1. KNi2AsO6 in P312: r²SCAN+U formation energy from the elements -1.38 eV atom⁻¹
2. Rb3VS4 in I-43m, cubic: GGA-PBE formation energy from the elements -1.14 eV atom⁻¹